Within r2SCAN+rVV10, Ni ad-cluster of 2 atoms on Si(111) with full H termination, one H to each top Si atom (lowest-energy configuration found, surface reaction allowed) (remark: an atom lies within the surface; the lowest form lies wholly beneath the top layer; it reacts with the surface, and a lower structure may well be missing) is found to have a distance to the nearest surface Si atom of 2.28 Å.
Within LAK + defect scattering theory, the (V_Zr–O_i) defect complex in Al3Zr (I4/mmm, #139) (Strukturbericht D0_23) (remark: not checked against measurements) is found to have a Δρ0,avg/c in the dilute limit of 62.4 μΩ cm per at.%.
Within DFT-PBEsol, a single In adatom on monolayer 1T-PtSe2 (unreacted with the surface) (remark: the same calculation in r2SCAN+rVV10 missed its lab check) is found to have an E_bind vs. free atom (> 0 if bound) of 1.89 eV.
Within RPBE//rev-vdW-DF2, the reaction Al(acac)I2* → Al(acac)I* + I* on Al/Cu-terminated η2-CuAl(001) (axes b < c < a) (acac: acetylacetonate) is found to have an activation barrier relative to the adsorbed reactant of 0.08 eV and an energy of the activated complex relative to the reactant in the gas phase of -0.32 eV.
B-doped InGaZnO4 (R3m, 6.25% of Ga sites, 7.7×10²⁰ cm⁻³) (crystal with separate Ga and Zn layers, neutral dopants in a periodic supercell, undoped r2SCAN lattice parameters, Cs site symmetry, without SOC) was studied in DFT-r2SCAN (remark: not checked against measurements), where its number of free carriers per dopant atom in the host bands equals 0.00.
Within DFT-HSE06, an O atom (bonded to 1 Si at 1.63 Å, 1 Zr at 2.15 Å and 1 Hf at 2.24 Å; 2.8 Å from the defect's centre; at the interface) at an O vacancy (charge -2; 0.4 Å into the orthorhombic Hf0.5Zr0.5O2 from the interface) in a stack of interface model of orthorhombic Hf0.5Zr0.5O2(100) on a-SiO2 (remark: one small model of the interface; the alloy is an ordered stand-in) is found to have an oxygen partial atomic charge (IAO scheme, ground state) of -0.86 e.
An O atom (bonded to 2 Al at 1.76 to 1.82 Å and 1 Ga at 1.96 Å; 0.9 Å into the amorphous Al2O3 from the interface) in a stack of amorphous Al2O3 on amorphous InGaZnO4 was studied in PBEsol ΔSCF on HSE06 geometries (remark: atoms' shifts narrowly missed their lab check; one small model of the interface), where its O 1s XPS peak shift towards higher binding energy from the average position inside the amorphous Al2O3 equals -0.57 eV, its initial-state (IS) term of the O 1s core-level shift (CLS) with the mean line inside the amorphous Al2O3 taken as zero equals -0.24 eV and its total minus initial-state O 1s core-level shift (both relative to the mean line inside the amorphous Al2O3) equals -0.33 eV.
interstitial P beneath the N-terminated (10-11) surface of ε-TaN (1.2 × 10¹⁴ P atoms/cm², most stable position in the 2.15–4.3 Å depth range) was studied in r2SCAN+rVV10 on rescaled rev-vdW-DF2 geometries (remark: the same calculation in rev-vdW-DF2 missed its lab check on pure metals; a host atom moved far off its site), where its phosphorus absorption energy (gas reference: PH3 minus 3/2 H2, negative for exothermic uptake) equals 6.75 eV and its relative energy vs. surface P equals 8.88 eV.
the homogeneous gas reaction in which CoCl2 and SiH(CH3)3 swap ligands to yield CoHCl and SiCl(CH3)3 was studied in r2SCAN-D4//ωB97X-D3(BJ) (remark: not checked against measurements; the saddle lies below the separated products), where its transition-state enthalpy relative to the free reactants at 298 K for the quartet pathway equals 33.1 kJ mol⁻¹.
*Mo(NH2)(PF3)2 → *Mo(NH2)(PF3) + *PF3 on β-Mo2N(001) (Mo/N-terminated) was studied in optB88-vdW//rev-vdW-DF2 (remark: this method puts whole depositions too far uphill), where its reaction energy relative to isolated adsorbed species, without coadsorbate interactions equals 0.15 eV.
Within r2SCAN+rVV10, an N atom (in C2H5N; bonded to 2 C, and to 2 Co of the surface) of the adsorbed product of the step NMe2* → MeN=CH2* + H* (earlier: NMe2 is adsorbed alone) on clean (0001) surface of cobalt (surface concentration Γ = 1.19 nm⁻²) (remark: the product may have lower forms) is found to have a d_min(N–C) of 1.39 Å, a maximum N–C bond length of 1.46 Å, a shortest N–Co_surf bond distance of 1.95 Å, a d_max(N–Co) to the surface of 2.01 Å and a height h above the top non-H atom of the adsorbate-free slab of 1.7 Å.
Within r2SCAN+rVV10, HF/β-Si3N4(0001) (reconstructed, initially bare, HF coverage 9.3 nm⁻²) (surface area of 1.50 nm² per cell) (remark: a rebuilt layer, which a real surface needn't reach) is found to have a q_H from Bader charge analysis, averaged over added H with 1 N in the first coordination shell of 0.43 e and a mean H-N bond distance for added H coordinated to 1 N of 1.014 Å.